Simulation summary

When cubic BAs (space group F-43m) (-2.25% uniaxial strain along [110]) is calculated with PET-MAD-S 1.6 (machine-learned potential), the total energy per atom referenced to zero strain is 6.494 meV per atom and the applied uniaxial stress (σ > 0 for tension) is -6.839 GPa.
We ran GFN1-xTB (tight binding) on rock-salt PbSe (space group Fm-3m) (+0.75% biaxial strain in the (001) plane) and found that its total energy per atom referenced to zero strain is 2.586 meV per atom and its mean in-plane stress σ∥ (positive = tensile) is 2.088 GPa.
We ran LAK on Li2PdO2 (space group Immm) (-0.75% uniaxial strain along [010]) and found that its total energy per atom referenced to zero strain is 0.349 meV per atom and its applied uniaxial stress (σ > 0 for tension) is -1.048 GPa.
We ran DFT-PBEsol on LiPN2 (space group I-42d) (+2% uniaxial strain along [100], other dimensions held) and found that its total energy per atom referenced to zero strain is 2.955 meV per atom and its applied uniaxial stress (σ > 0 for tension) is 5.151 GPa.
We ran DFT-PBE on tetragonal InBN2 (space group P-4m2) (+1% biaxial strain in the (001) plane) and found that its total energy per atom referenced to zero strain is 2.127 meV per atom and its mean in-plane stress σ∥ (positive = tensile) is 3.248 GPa.
When tetragonal ordered ZnSe0.5Te0.5 (space group P-4m2) (+1% uniaxial strain along [001]) is calculated with Stillinger-Weber (force field), the total energy per atom referenced to zero strain is 0.506 meV per atom and the applied uniaxial stress (σ > 0 for tension) is 0.633 GPa.
We ran r2SCAN+D4 on tetragonal AlB2P2As (space group I-4m2) (+0.5% uniaxial strain along [001]) and found that its total energy per atom referenced to zero strain is 0.258 meV per atom and its applied uniaxial stress (σ > 0 for tension) is 1.152 GPa.
When trigonal Al3PAs2 (space group P3m1) (-1% biaxial strain in the (10-10) plane) is calculated with GFN1-xTB (tight binding), the total energy per atom referenced to zero strain is 1.671 meV per atom and the mean in-plane stress σ∥ (positive = tensile) is -1.259 GPa.
When blue gold (AuIn2) (+0.8% biaxial strain in the (001) plane) is calculated with PET-OMat-S (machine-learned potential), the total energy per atom referenced to zero strain is 0.791 meV per atom and the mean in-plane stress σ∥ (positive = tensile) is 0.616 GPa.
We ran RPBE on B2NP (space group P3m1) (+3.6% shear strain between [11-20] and [1-100]) and found that its total energy per atom referenced to zero strain is 5.982 meV per atom and its shear stress τ is 5.838 GPa.
We ran MS2 on zinc-blende BeS (+1.5% uniaxial strain along [111]) and found that its total energy per atom referenced to zero strain is 1.998 meV per atom and its applied uniaxial stress (σ > 0 for tension) is 3.071 GPa.
We ran SevenNet-0 (machine-learned potential) on B2 PdCu (+2.4% biaxial strain in the (001) plane) and found that its total energy per atom referenced to zero strain is 0.575 meV per atom and its mean in-plane stress σ∥ (positive = tensile) is 0.409 GPa.
When CdAs2O6 (space group P-31m) (+0.75% uniaxial strain along [0001]) is calculated with DFT-PBEsol, the total energy per atom referenced to zero strain is 0.200 meV per atom and the applied uniaxial stress (σ > 0 for tension) is 1.055 GPa.
When rhombohedral ordered Sc0.5In0.5N (space group R-3m) (-1.2% biaxial strain in the (10-10) plane) is calculated with MACE-MPA-0 (machine-learned potential), the total energy per atom referenced to zero strain is 3.582 meV per atom and the mean in-plane stress σ∥ (positive = tensile) is -4.051 GPa.
We ran RPBE+D3 on zinc-blende ZnSe (space group F-43m) (-2.4% uniaxial strain along [001]) and found that its total energy per atom referenced to zero strain is 1.668 meV per atom and its applied uniaxial stress (σ > 0 for tension) is -0.920 GPa.
When GeSiC2 (space group P-4m2) (-1% uniaxial strain along [001]) is calculated with PET-MAD-S 1.6 (machine-learned potential), the total energy per atom referenced to zero strain is 0.938 meV per atom and the applied uniaxial stress (σ > 0 for tension) is -2.735 GPa.
When B1 KF (+2% biaxial strain in the (001) plane, other dimensions held) is calculated with PBEsol+D3(BJ), the total energy per atom referenced to zero strain is 4.365 meV per atom and the mean in-plane stress σ∥ (positive = tensile) is 1.850 GPa.
When tetragonal BeZnS2 (space group P-4m2) (-1.2% uniaxial strain along [100]) is calculated with PET-OMAD-S (machine-learned potential), the total energy per atom referenced to zero strain is 0.910 meV per atom and the applied uniaxial stress (σ > 0 for tension) is -1.466 GPa.
We ran PET-OMat-S (machine-learned potential) on tetragonal ordered Mg0.5Hg0.5S (space group P-4m2) (+2% biaxial strain in the (001) plane, other dimensions held) and found that its total energy per atom referenced to zero strain is 6.728 meV per atom and its mean in-plane stress σ∥ (positive = tensile) is 2.065 GPa.
We ran DFT-PBE on tetragonal Li2CaGeO4 (space group I-42m) (+3% biaxial strain in the (001) plane) and found that its total energy per atom referenced to zero strain is 8.474 meV per atom and its mean in-plane stress σ∥ (positive = tensile) is 3.924 GPa.
We ran PET-MAD-S 1.6 (machine-learned potential) on TiP-type ZrAs (+2% biaxial strain in the (0001) plane, other dimensions held) and found that its total energy per atom referenced to zero strain is 11.61 meV per atom and its mean in-plane stress σ∥ (positive = tensile) is 4.391 GPa.
We ran PBEsol+D3(BJ) on LiF (space group Fm-3m) (+1% biaxial strain in the (111) plane, other dimensions held) and found that its total energy per atom referenced to zero strain is 0.827 meV per atom and its mean in-plane stress σ∥ (positive = tensile) is 1.950 GPa.
We ran DFT-PBE on zinc-blende AlP (space group F-43m) (+2% biaxial strain in the (001) plane) and found that its total energy per atom referenced to zero strain is 6.285 meV per atom and its mean in-plane stress σ∥ (positive = tensile) is 2.397 GPa.
When 2H-SiC (space group P6_3mc) (+1.6% biaxial strain in the (11-20) plane) is calculated with r2SCAN+D4, the total energy per atom referenced to zero strain is 9.092 meV per atom and the mean in-plane stress σ∥ (positive = tensile) is 8.982 GPa.
When GaSb-I (+1.5% biaxial strain in the (110) plane, other dimensions held) is calculated with DFT-PBEsol, the total energy per atom referenced to zero strain is 4.148 meV per atom and the mean in-plane stress σ∥ (positive = tensile) is 1.745 GPa.
When wurtzite ZnS (space group P63mc) (-2% uniaxial strain along [0001]) is calculated with Stillinger-Weber (force field), the total energy per atom referenced to zero strain is 1.696 meV per atom and the applied uniaxial stress (σ > 0 for tension) is -1.442 GPa.
We ran DFT-r2SCAN on trigonal GaBPSb (space group P3m1) (+3% biaxial strain in the (0001) plane) and found that its total energy per atom referenced to zero strain is 23.92 meV per atom and its mean in-plane stress σ∥ (positive = tensile) is 6.307 GPa.
We ran PET-OMAD-S (machine-learned potential) on trigonal Ni2Ga3 (space group P-3m1) (-1% biaxial strain in the (0001) plane) and found that its total energy per atom referenced to zero strain is 2.157 meV per atom and its mean in-plane stress σ∥ (positive = tensile) is -2.567 GPa.
We ran AM05 on β-BaCu2S2 (+1% biaxial strain in the (001) plane) and found that its total energy per atom referenced to zero strain is 1.500 meV per atom and its mean in-plane stress σ∥ (positive = tensile) is 1.226 GPa.
We ran PET-OMat-S+D3(BJ) (machine-learned potential) on rock-salt BaS (+0.8% biaxial strain in the (001) plane) and found that its total energy per atom referenced to zero strain is 1.413 meV per atom and its mean in-plane stress σ∥ (positive = tensile) is 0.841 GPa.
We ran PET-OMat-S (machine-learned potential) on cubic V (space group Im-3m) (+0.5% uniaxial strain along [001]) and found that its total energy per atom referenced to zero strain is 0.139 meV per atom and its applied uniaxial stress (σ > 0 for tension) is 0.680 GPa.
When antifluorite Rb2Se (space group Fm-3m) (+1.5% biaxial strain in the (001) plane, other dimensions held) is calculated with DFT (LDA), the total energy per atom referenced to zero strain is 2.290 meV per atom and the mean in-plane stress σ∥ (positive = tensile) is 0.595 GPa.